Computed values

SiO2(101) (α-cristobalite, 4.9 single silanols/nm²), reaction In-O-H* + GaMe3 → In-O-GaMe2* + CH4 (next cycle's ligand exchange; following O-H* + InMe3 → O-InMe2* + CH4 and then O-InMe2* + H2O → O-InMe(OH)* + CH4 and then O-InMe(OH)* + H2O → O-In(OH)2* + CH4; the grafted In is bonded to one O and one OH of the surface), cell area 1.63 nm² / RPBE//r²SCAN+rVV10 (remark: r2SCAN+rVV10 missed its lab check on barriers; a barrierless path may exist; a higher saddle may lie on the way; the saddle covers only a later part of the step; the starting surface has a lower form) / E_act, referenced to the start of the path: 1.76 eV / E(TS) − E(separated reactants): 0.55 eV